Task: estimate the SevenNet-l3i5 (machine-learned potential) result for Sr2LiAuO4 (P4/mmm).
Answer: bulk elastic modulus 78 GPa

Task: estimate the LDA result for Br3NaSn (#1) (remark: doubtful: it includes the strain energy of another functional's geometry).
Answer: ΔE relative to the Cmc21 configuration -3.969 meV atom⁻¹

Q: What does PBEsol give for Ta2Ti2W3 (#166)?
A: The c33 is 321.3 GPa, the c44 is 63.12 GPa, the VRH Poisson's ratio is 0.356, the longitudinal sound speed in the polycrystalline material is 4.597 km/s, the aggregate shear-wave velocity V_S is 2.173 km/s and the Debye temperature Θ_D from the average sound velocity is 288.0 K.

Q: What does rev-vdW-DF2 give for CCuNO (#11) (biaxially strained by -0.75% in the (001) plane) (remark: doubtful: it relaxed to a cell whose proportions differ from the given one's by over 8%)?
A: The reciprocal of the direction-averaged inverse hole effective mass is 1.656 mₑ, the E_strain is 0.023 meV atom⁻¹ and the direction-averaged in-plane stress σ_ip (positive for tension) is -0.156 GPa.

Task: estimate the revTPSS result for NiPtSi4Zr2 (#36) (ordered, space group Cmc21, 100% unlike pairs).
Answer: near-Fermi-level density of states (DOS, window half-width ≈ 0.4 eV) 0.511 states/eV per atom

Q: What does PBEsol give for CoPdPtY4 (#10)?
A: The near-Fermi-level density of states (DOS, window half-width ≈ 0.4 eV) is 0.710 states/eV per atom, the Voigt–Reuss–Hill shear modulus is 30.77 GPa, the polycrystalline Young's modulus (Hill) is 82.62 GPa, the VRH Poisson's ratio is 0.343, the longitudinal sound speed in the polycrystalline material is 4.084 km/s and the aggregate shear-wave velocity V_S is 1.997 km/s.

Q: What does PBEsol give for GeNb2 (#139)?
A: The bulk elastic modulus is 185 GPa.

Task: estimate the PBEsol result for Sc2FeCo3 (R-3m).
Answer: average volume per atom 13 Å³ per atom

Q: What does PET-MAD-S 1.6+D3(BJ) (machine-learned potential) give for Ag5Cl4F (#139) (remark: without LO-TO splitting)?
A: The highest phonon wavenumber at q = 0 (without LO–TO splitting) is 241 cm-1.

Task: estimate the LDA result for BrCl2I (#2).
Answer: reciprocal of the direction-averaged inverse hole effective mass 2.227 mₑ

Q: What does PBEsol+DMFT give for Fe2MnNi2Pd (#47) (pressure: 4.5 GPa)?
A: The calculated VBM–CBM gap is 0.0 eV.

Q: What does r2SCAN give for PtNiAl2 (P4/mmm) (P4/mmm order with 67% unlike pairs)?
A: The average volume per atom is 13 Å³ per atom.

Task: estimate the LDA result for CdN2Zr (#141) (+1.5% [001] uniaxial strain, lateral dimensions fixed).
Answer: calculated minimum vertical band gap 1.380 eV

Task: estimate the HSE06 result for CN4Nb5 (#166).
Answer: near-Fermi-level density of states (DOS, window half-width ≈ 0.2 eV) 0.372 states/eV per atom

Task: estimate the r2SCAN result for CsPo (Pbam) (+3% biaxial strain in the (001) plane).
Answer: calculated minimum vertical band gap 0.878 eV

Q: What does PBEsol give for Al3Ga3N7Sc (#8) (-4.5% strain applied along the [010] axis)?
A: The average volume per atom is 11 Å³ per atom.